| Crystal | Functional | Sc-C distance in the transition state (breaking bond) [Å] | Magnitude of the transition state's imaginary frequency (rigid slab) [cm-1] | Net Bader charge on the adsorbate in the transition state [e] | Zero-point correction to the forward barrier [eV] |
|---|---|---|---|---|---|
| reaction ScCp2* → Sc(Cp)* + (Cp)* on Al/Sc-terminated Al3Sc(111) | rev-vdW-DF2 | 4.16 | 56 | 0.10 | 0.00 |